| Crystal | Symmetry | Theory | Remark | Result |
|---|---|---|---|---|
| AlNaS2 | R3m, no. 160 | r2SCAN50 | - | calculated lowest direct band-gap energy E_dir 6.179 eV; median photon energy of the optical transitions 10.20 eV |
| HfSi4TaW2 | Pmmm, no. 47 | AM05 | doubtful: it includes the strain energy of another functional's geometry | formation enthalpy -0.19 eV atom⁻¹ |